Computed values

| Crystal | Case | Theory | Remark | Initial-state O 1s core-level binding energy shift relative to the O average in the defect-free film [eV] | O 1s binding energy shift without final-state effects, relative to the same atom in the absence of the defect [eV] |
|---|---|---|---|---|---|
| amorphous Ga2O3 | O atom (bonded to 3 Ga; 2.55 Å from the defect) at interstitial H (charge +1; as a hydroxyl; nearest metals Ga at 2.4 Å, Ga at 2.5 Å, Ga at 2.6 Å, Ga at 2.6 Å and Ga at 2.7 Å) | r2SCAN | not checked against measurements; a learned potential made the glass; without the cell's charged background, about 0.2 eV higher per unit of positive charge; with the core hole its sign may differ | 0.31 | 0.22 |
| amorphous indium gallium zinc oxide with an atomic ratio of In:Ga:Zn = 2:1:1 | O atom (bonded to 4 In; 2.87 Å from the defect) at an O vacancy (charge 0; the missing O was bonded to 3 In and 1 Ga; nearest metals In at 1.8 Å, Ga at 1.9 Å, In at 2.6 Å, In at 3.4 Å and In at 3.6 Å) | r2SCAN | not checked against measurements; a learned potential made the glass; with the core hole its sign may differ | 0.38 | -0.02 |
| a-InGaZnO₄ (cooling rate 3 K/ps) | O atom (bonded to 2 In, 1 Ga and 1 Zn; 2.53 Å from the defect) at an O vacancy holding one H (charge -1; as H on metal; the missing O was bonded to 2 Ga and 1 Zn; nearest metals Ga at 1.6 Å, Zn at 1.7 Å, Ga at 2.1 Å, Ga at 3.1 Å and Zn at 3.5 Å) | r2SCAN | not checked against measurements; a learned potential made the glass; it may ionize in a larger cell; metals trap two of the electrons, and in HSE06 such forms are almost never as stable as charge +1; without the cell's charged background, about 0.2 eV higher per unit of positive charge; with the core hole its sign may differ | 0.18 | -0.30 |
| amorphous indium gallium zinc oxide with an atomic ratio of In:Ga:Zn = 1:3:2 | O atom (bonded to 1 In, 2 Ga and 1 Zn; 3.81 Å from the defect) at an O vacancy (charge 0; the missing O was bonded to 3 In and 1 Ga; nearest metals Ga at 1.7 Å, In at 2.2 Å, In at 2.5 Å, In at 2.6 Å and Zn at 3.1 Å) | r2SCAN | not checked against measurements; a learned potential made the glass; with the core hole its sign may differ | -0.34 | -0.05 |
| amorphous In-Ga mixed oxide with a molar In-to-Ga ratio of 1:2 | O atom (bonded to 1 In and 2 Ga; 3.96 Å from the defect) at interstitial H (charge -1; as a hydroxyl; nearest metals Ga at 2.3 Å, Ga at 2.6 Å, Ga at 2.7 Å, In at 2.8 Å and Ga at 3.1 Å) | r2SCAN | not checked against measurements; a learned potential made the glass; metals trap two of the electrons, and in HSE06 such forms are almost never as stable as charge +1; includes a lasting rearrangement of the glass; without the cell's charged background, about 0.2 eV higher per unit of positive charge; with the core hole its sign may differ | 0.19 | -0.20 |
| amorphous In-Zn mixed oxide with a molar In-to-Zn ratio of 1:3 | O atom (neighbours Zn at 1.95 Å (which has 3 O), Zn at 1.98 Å (4 O), Zn at 2.10 Å (3 O), In at 2.22 Å (6 O), Zn at 2.41 Å (4 O); 2.23 Å from the defect) at an O vacancy holding one H (charge -1; as H on metal; the missing O was bonded to 4 Zn; nearest metals Zn at 1.3 Å, Zn at 1.7 Å, Zn at 1.7 Å, Zn at 2.8 Å and In at 3.3 Å) | r2SCAN | not checked against measurements; a learned potential made the glass; it may ionize in a larger cell; metals trap two of the electrons, and in HSE06 such forms are almost never as stable as charge +1; includes a lasting rearrangement of the glass; without the cell's charged background, about 0.2 eV higher per unit of positive charge; with the core hole its sign may differ | -0.22 | -0.45 |
| amorphous In-Ga-Zn oxide (In:Ga:Zn = 1:3:6) | O atom (bonded to 1 In and 3 Zn; 3.11 Å from the defect) at an O vacancy holding one H (charge +1; as H on metal; the missing O was bonded to 1 Ga and 3 Zn; nearest metals Zn at 1.8 Å, Zn at 1.9 Å, Zn at 2.3 Å, Ga at 2.8 Å and Zn at 3.3 Å) | r2SCAN | not checked against measurements; a learned potential made the glass; without the cell's charged background, about 0.2 eV higher per unit of positive charge; with the core hole its sign may differ | -0.28 | 0.03 |
| amorphous indium gallium zinc oxide with an atomic ratio of In:Ga:Zn = 2:1:3 | O atom (bonded to 2 In and 2 Zn; to 3 In and 2 Zn without the defect; 3.16 Å from the defect) at an O vacancy holding one H (charge -1; as H on metal; the missing O was bonded to 1 In and 2 Zn; nearest metals Zn at 1.9 Å, Zn at 2.2 Å, In at 2.4 Å, In at 2.8 Å and Zn at 3.1 Å) | r2SCAN | not checked against measurements; a learned potential made the glass; it may ionize in a larger cell; metals trap two of the electrons, and in HSE06 such forms are almost never as stable as charge +1; without the cell's charged background, about 0.2 eV higher per unit of positive charge; with the core hole its sign may differ | -0.06 | -0.44 |
| amorphous In-Ga mixed oxide with a molar In-to-Ga ratio of 1:1 | O atom (bonded to 3 In; 2.88 Å from the defect) at an O vacancy (charge 0; the missing O was bonded to 4 In; nearest metals In at 1.7 Å, In at 2.1 Å, In at 2.5 Å, In at 2.6 Å and Ga at 3.8 Å) | r2SCAN | not checked against measurements; a learned potential made the glass; includes a lasting rearrangement of the glass; with the core hole its sign may differ | -0.27 | 0.10 |
| amorphous Ga-Zn mixed oxide with a molar Ga-to-Zn ratio of 1:5 | O atom (bonded to 4 Zn; to 3 Zn without the defect; 3.90 Å from the defect) at an O vacancy (charge +2; the missing O was bonded to 1 Ga and 3 Zn; nearest metals Zn at 2.3 Å, Zn at 2.4 Å, Ga at 2.7 Å, Zn at 2.7 Å and Zn at 3.2 Å) | r2SCAN | not checked against measurements; a learned potential made the glass; without the cell's charged background, about 0.2 eV higher per unit of positive charge; with the core hole its sign may differ | 0.11 | 0.83 |
| amorphous indium gallium zinc oxide with an atomic ratio of In:Ga:Zn = 2:1:2 | O atom (bonded to 3 In and 1 Zn; 3.10 Å from the defect) at an O vacancy holding one H (charge -1; as H on metal; the missing O was bonded to 3 In; nearest metals In at 2.1 Å, In at 2.1 Å, In at 2.2 Å, Ga at 3.3 Å and In at 3.3 Å) | r2SCAN | not checked against measurements; a learned potential made the glass; metals trap two of the electrons, and in HSE06 such forms are almost never as stable as charge +1; without the cell's charged background, about 0.2 eV higher per unit of positive charge; with the core hole its sign may differ | -0.23 | -0.08 |
| amorphous In-Zn mixed oxide with a molar In-to-Zn ratio of 1:1 | O atom (bonded to 3 In and 1 Zn; 3.93 Å from the defect) at an O vacancy holding two H (charge 0; as two H on metals; the missing O was bonded to 4 In; nearest metals In at 2.1 Å, In at 2.2 Å, In at 2.2 Å, In at 2.3 Å and Zn at 3.5 Å) | r2SCAN | not checked against measurements; a learned potential made the glass; with the core hole its sign may differ | -0.01 | -0.01 |
| amorphous indium gallium zinc oxide with an atomic ratio of In:Ga:Zn = 4:2:3 | O atom (bonded to 2 In and 1 Ga; 3.92 Å from the defect) at interstitial H (charge +1; as a hydroxyl; nearest metals Zn at 2.4 Å, In at 2.5 Å, Zn at 2.5 Å, In at 2.6 Å and In at 2.6 Å) | r2SCAN | not checked against measurements; a learned potential made the glass; without the cell's charged background, about 0.2 eV higher per unit of positive charge; with the core hole its sign may differ | 0.09 | 0.08 |
| amorphous In-Ga mixed oxide with a molar In-to-Ga ratio of 1:5 | O atom (bonded to 1 In and 2 Ga; 3.55 Å from the defect) at interstitial H (charge -1; as H on metal; nearest metals Ga at 1.7 Å, In at 2.3 Å, Ga at 2.5 Å, In at 2.8 Å and In at 3.1 Å) | r2SCAN | not checked against measurements; a learned potential made the glass; usually not the lowest form at this charge; without the cell's charged background, about 0.2 eV higher per unit of positive charge; with the core hole its sign may differ | -0.38 | -0.31 |
| amorphous In-Ga mixed oxide with a molar In-to-Ga ratio of 3:1 | O atom (bonded to 4 In; 3.27 Å from the defect) at interstitial H (charge +1; as a hydroxyl; nearest metals Ga at 2.3 Å, In at 2.6 Å, In at 2.8 Å, In at 3.0 Å and In at 3.0 Å) | r2SCAN | not checked against measurements; a learned potential made the glass; without the cell's charged background, about 0.2 eV higher per unit of positive charge; with the core hole its sign may differ | 0.15 | -0.01 |
| amorphous indium gallium zinc oxide with an atomic ratio of In:Ga:Zn = 5:1:6 | O atom (bonded to 3 In and 1 Ga; to 2 In and 1 Ga without the defect; 3.79 Å from the defect) at interstitial H (charge -1; as a hydroxyl; nearest metals In at 2.2 Å, Zn at 2.4 Å, Zn at 2.5 Å, In at 2.5 Å and In at 2.9 Å) | r2SCAN | not checked against measurements; a learned potential made the glass; metals trap two of the electrons, and in HSE06 such forms are almost never as stable as charge +1; includes a lasting rearrangement of the glass; without the cell's charged background, about 0.2 eV higher per unit of positive charge; with the core hole its sign may differ | -0.09 | -0.04 |